DFT results

With a mean-field microkinetic model on r2SCAN+rVV10//rev-vdW-DF2 (worse than guessing on published processes), we obtain for Mo deposition on an Mo(110) substrate by thermal ALD with sequential exposures to MoO₂Cl₂ and then SiH₄ (doses: 10 Pa for 2 s then 100 Pa for 10 s, with 5 s purges) (remark: this model missed its lab check; saturation is unsure, as dense layers rebuild the surface; no growth of Mo, with solid Si favoured; that may be false, as this functional puts deposition too far uphill; not yet steady) a net Mo GPC at 100 °C of 0.0069 atoms/nm².